Computed values

decomposition of Ti(C6H6)2* to Ti(C6H6)* + C6H6* on C54-structured TiSi2(111) with Si termination and a precoverage of 7.7 CH3/nm², in-plane cell area 1.82 nm²
functional: harmonic transition-state theory on RPBE//rev-vdW-DF2
remark: the surface itself rearranges; may be too fast, as any rise to the separated fragments isn't counted; the reactant is unbound in this method, so this means little
log10(k_1/s⁻¹), forward step, T = 200 °C: -8.6
log10(k_1/s⁻¹), forward step, T = 300 °C: -4.9
log10(k_1/s⁻¹), forward step, T = 400 °C: -2.3

amorphous indium zinc oxide with an atomic In:Zn ratio of 5:1, O atom (of a hydroxyl; neighbours In at 2.26 Å (which has 6 O), In at 2.32 Å (5 O), In at 2.41 Å (6 O); H at 0.990 Å; 0.99 Å from the defect) at interstitial H (charge +1; as a hydroxyl; nearest metals In at 2.6 Å, In at 2.7 Å, In at 2.9 Å, In at 3.0 Å and In at 3.2 Å)
functional: r²SCAN with half a core hole
remark: such values missed their lab check; a learned potential made the glass
ΔE_onset (O K-edge XAS, relative to the same atom without the defect): 2.06 eV
centre-of-gravity shift of the O K-edge absorption spectrum with respect to the same atom in the defect-free cell: 1.46 eV

oxidation by aqueous H2O2 of the Si–Si bond in silicon modeled as a SiH2(SiH3)–SiH3 cluster, 2 more waters included explicitly, 1 mol dm⁻³ etchant, oxidation proceeds stepwise
functional: r²SCAN-D4/SMD//B3LYP-D4
remark: this method missed its lab check; the change with temperature is unreliable
log10 k (Eyring, per bond, k in s⁻¹, 80 °C, 1 M etchant): -5.8

intact H2 molecule in the interstitial space of amorphous In–Ga–Zn oxide (In/Ga/Zn = 5/1/3), averaged over sites bordering voids
functional: DD-PBE0
remark: a learned potential made the glass; not checked against measurements
smallest site-to-site hopping barrier of H2 (one hop, charge 0): 1.07 eV

Zr(NEtMe)4 adsorbed on β-Si3N4(0001) with 6.0 OH and 6.0 NH per nm², associative (non-dissociative) adsorption at 0.67 nm⁻²
functional: r²SCAN+rVV10
remark: the surface is metastable, as it has a lower form; at best metastable, as a reacted form is lower in r2SCAN+rVV10
adsorption-induced deformation energy of the surface: 0.26 eV
adsorbate deformation energy: 0.17 eV
E_int between the deformed adsorbate and surface: -1.36 eV
ΔE_c,nl on adsorption (nonlocal dispersion term): -0.66 eV

zircon-type HfSiO4, P_Si–V_Hf, charge 0, spin 1/2, about C1 symmetry, nucleus: O with 1 Si at 1.70 Å and 1 Hf at 2.36 Å, with the most spin
functional: HSE06
remark: this charge is never the stable one
smallest-magnitude principal value of the ¹⁷O hyperfine tensor: 89.5 MHz
¹⁷O HFC principal value A_ii (second largest in magnitude): 92.8 MHz
largest-magnitude principal value of the ¹⁷O hyperfine tensor: -301 MHz
A_iso^core(¹⁷O): 110 MHz

zinc-blende GaSb (F-43m), O_Sb center, charge state -1, off-center O, free-carrier scattering neglected, defect concentration 1×10²⁰ cm⁻³
functional: PBEsol (partly with r²SCAN force constants) + T-matrix and Boltzmann transport
remark: the same calculation in r2SCAN missed its lab check on dopants that give free carriers; the defect's scattering is probably a little low; from a small supercell, whose images affect the defect strongly; the host's gap nearly or wholly closes in this functional; sensitive to a small gap between the defect's levels
κ_lat at 300 K with boundary scattering (L = 20 nm): 2.54 W/mK
κ_lat at 300 K with boundary scattering (L = 100 nm): 4.11 W/mK
κ_lat at 300 K with boundary scattering (L = 1000 nm): 6.25 W/mK

amorphous Ga2O3 network, reaction Ga-O + HF → Ga-F + H-O of one molecule with one Ga-O bond, one bond chosen as representative, 2.01 Å long, coordination 6 O at the attacked Ga and 3 Ga at the leaving O, angles to the bond at that O 107° and 131°
functional: r²SCAN+rVV10
remark: this method missed its lab check on reaction energies; a learned potential made the glass; other bonds change too; the search is unsure in glasses with a metal; the molecule falls apart with no barrier; the attacked bond doesn't fully break
reaction free energy (25 °C, 1 bar of each gas): 0.09 eV
reaction free energy (400 °C, 1 bar of each gas): 0.68 eV
reaction free energy (900 °C, 1 bar of each gas): 1.44 eV

clean TiN(100) surface, C atom (bonded to 3 H and C; one of 4 alike) of intact adsorbed Hf(NEtMe)4, at a coverage of 0.56/nm²
functional: PBEsol ΔSCF on r²SCAN+rVV10 geometries
remark: not checked against measurements; the hole is probably overscreened in this small cell; a charge-transfer final state, so the main line may lie higher
core-level C 1s binding-energy shift (relative to C bonded to 3 H and C in gaseous Hf(NEtMe)4, after adding the adsorbate-free surface's work function): -1.04 eV

the reaction CH3OH* → CH3O* + H* on Rh(111) precovered with 3.0 PF3 per nm², 1.01 nm² cell
functional: RPBE//rev-vdW-DF2
remark: any barrier to entering the layer is left out
transition-state energy relative to the gas-phase reactant: 0.95 eV

4H-SiC (P63mc), C on Si's site next to interstitial C, in its lowest form at each charge
functional: DD-r²SCAN
remark: not checked against measurements
algebraically smallest eigenvalue of P_ij, the elastic dipole tensor, in the +1 charge state with E_F at the valence-band edge (positive if the crystal expands): -9.6 eV
middle eigenvalue of the elastic dipole tensor, charge state +1, E_F at the valence band maximum (positive for lattice expansion): -8.3 eV
largest principal value of the elastic dipole tensor in charge state +1 with the Fermi level at the VBM (positive for lattice expansion): 20.8 eV

Al(ads) on Ru(0001) predosed with Al to 13.2 atoms per nm², in-plane cell area 1.59 nm²
functional: r²SCAN+rVV10//rev-vdW-DF2
remark: the same calculation in rev-vdW-DF2 missed its lab check on clean surfaces; the surface itself rearranges; the search may have missed a lower arrangement of the layer
formation energy with solid elemental Al as reference: -0.97 eV

H-covered 4H-SiC(11-20), neutral P atom on C's site, 1.07 nm² cell
functional: HSE06-D3(BJ)//r²SCAN+rVV10
remark: its k-points omit Γ, so the gap may be too wide
calculated gap of the thin slab with its surface states (with P in the fifth atomic layer): 0.74 eV
highest occupied level of the slab (with P in the fifth atomic layer, relative to vacuum): -2.64 eV
lowest unoccupied level of the slab (with P in the fifth atomic layer, relative to vacuum): -1.90 eV
calculated gap of the thin slab with its surface states (with P in the top atomic layer, without that site's H): 4.08 eV
highest occupied level of the slab (with P in the top atomic layer, without that site's H, relative to vacuum): -5.96 eV
lowest unoccupied level of the slab (with P in the top atomic layer, without that site's H, relative to vacuum): -1.88 eV

α-As2Se3, Cd_As center, 4e Wyckoff site, 3 Se neighbours, mean distance 2.42 Å
functional: r²SCAN+rVV10 with HSE06 band edges
remark: a charge may not be stable; this method missed its lab check
transition level (+3/+1) above E_v: 0.14 eV
transition level (+3/+1) below E_c: 1.86 eV

(Li, Ti)-codoped GaN in the rocksalt structure (2.08% and 4.17% of cation sites, respectively), stress-free, Ga45Ti2LiN48 SQS supercell, one configuration
functional: r²SCAN+rVV10
average Bader charge of Ga: 1.76 e
average Bader charge of Li: 0.89 e
average Bader charge of Ti: 2.11 e
average Bader charge of N: -1.76 e

wet-chemical oxidation of SiGe by aqueous H2O2 as modeled at the Si-Si bond of the SiF3-Si(GeH3)3 cluster, 3 more waters included explicitly, 1 mol dm⁻³ etchant, oxidation proceeds stepwise
functional: ωB97M-V/C-PCM//B3LYP-D4
remark: this method missed its lab check; the change with temperature is unreliable
log10 k (Eyring, per bond, k in s⁻¹, 80 °C, 1 M etchant): 0.1